dissociation of adsorbed Si2H6 into 2 adsorbed SiH3 on the Si-terminated Mo3Si(110) surface by optB88-vdW//rev-vdW-DF2 (remark: the same calculation in rev-vdW-DF2 missed its lab check; an earlier saddle may be higher) => apparent activation barrier, referenced to the gas-phase reactant -1.43 eV
reaction HI* → H* + I* on Al-terminated θ-CuAl2(001) precovered with 13.7 O per nm², 1.46 nm² cell by rev-vdW-DF2 (remark: this method missed its lab check on clean surfaces' barriers; the layer has a lower arrangement that the search missed; the barrier may be far too high, as the path may not begin at the reactant's lowest pose; the saddle has no imaginary mode on a rigid slab; the surface itself rearranges; counts from the reactant's rearranged layer; the top may be too high, as its layer is in a higher form than the reactant's; may include a further rebuilding of the surface; the saddle is mainly another motion than the bond's breaking) => apparent activation barrier, referenced to the gas-phase reactant 1.03 eV
reaction Mo((CH3)3CN)2(N(CH3)2)2* → Mo((CH3)3CN)2(N(CH3)2)* + N(CH3)2* on Mo(110) precovered with 9.1 H per nm², 1.75 nm² cell by RPBE//rev-vdW-DF2 => apparent activation barrier, referenced to the gas-phase reactant 0.82 eV, TS energy shift, covered minus clean surface, gas-referenced 0.61 eV
elementary step SiHI3* → SiI3* + H* on the Si-terminated (011) surface of IrSi (axes b < a < c) by r²SCAN+rVV10//rev-vdW-DF2 (remark: the same calculation in rev-vdW-DF2 missed its lab check; the path may rise further; it probably has a faster way to split; only an estimate, as no saddle converged; a reactant or product has no intact minimum; further bonds break past the saddle) => apparent activation barrier, referenced to the gas-phase reactant -1.02 eV
reaction Al(CH3)3* → Al(CH3)2* + CH3* on Al/Ni-terminated NiAl(110) precovered with 7.5 Cl per nm², 0.94 nm² cell by RPBE//rev-vdW-DF2 => apparent activation barrier, referenced to the gas-phase reactant 1.62 eV
Cl atom transfer from adsorbed SiHCl3 to the Si-terminated C54-TiSi2(111) surface, leaving SiHCl2* by r²SCAN+rVV10//rev-vdW-DF2 (remark: the same calculation in rev-vdW-DF2 missed its lab check; a lower path, on which other bonds change too, may exist) => apparent activation barrier, referenced to the gas-phase reactant 0.35 eV
SiCl3N(CH3)2(ads) → SiCl2N(CH3)2(ads) + Cl(ads) on CoSi2(110) with mixed Co/Si termination by RPBE//rev-vdW-DF2 => apparent activation barrier, referenced to the gas-phase reactant 1.20 eV
reaction cod* → cyclo[CH2CH2CHCHCH2CHCHCH]* + H* on Cu(111), cod: 1,5-cyclooctadiene by RPBE//rev-vdW-DF2 => apparent activation barrier, referenced to the gas-phase reactant 1.73 eV